Computed values

According to DFT-r2SCAN, Li₂HgSiO₄ (Pnma) has a calculated E_g (direct) of 2.33 eV. According to DFT-HSE06, InGaAl₂O₆ (C2/c) has a calculated E_g (direct) of 3.54 eV and a calculated E_g^SOC of 3.54 eV. At the DFT-HSE06 level, BiGaO₃ (Cmc2₁) shows a calculated E_g (direct) of 4.18 eV. According to HSEsol, α-Ag₃VO₄ has a calculated E_g (direct) of 2.46 eV, a density of 6.38 g/cm^3 and a signed distance to the hull of all other phases (positive above) of -43 meV atom⁻¹. According to DFT-HSE06, Li₂ZnNi₃O₈ (P2₁3) has a calculated E_g (direct) of 2.79 eV. According to DFT-HSE06, Ba2SnGeO6 (Fm-3m) has a calculated E_g (direct) of 1.79 eV and a calculated E_g^SOC of 1.78 eV. According to DFT-HSE06, Ge₂Se₃ (P-31m) has a calculated E_g (direct) of 2.50 eV, a calculated E_g^SOC of 2.41 eV, a density of 3.88 g/cm^3 and a signed distance to the hull of all other phases (positive above) of 10 meV atom⁻¹. In the lab, Ge2Se3 (amorphous) shows an optical gap of 1.8 eV. According to DFT-HSE06, AgCuReCl₆ (P2₁) has a calculated E_g (direct) of 2.33 eV and a calculated E_g^SOC of 2.17 eV.